DFT results

Task: estimate the r2SCAN meta-GGA result for an O atom (bonded to 2 In and 2 Zn; 3.29 Å from the defect) at an O vacancy (charge +2; the missing O was bonded to 1 Ga and 2 Zn; nearest metals Zn at 2.0 Å, Zn at 2.0 Å, Ga at 2.6 Å, Ga at 2.9 Å and In at 3.7 Å) in am-InGaZnO4 (remark: such values missed their lab check; a learned potential made the glass; includes a lasting rearrangement of the glass).
Answer: ¹⁷O quadrupolar coupling constant C_Q 3.43 MHz and EFG tensor asymmetry 0.59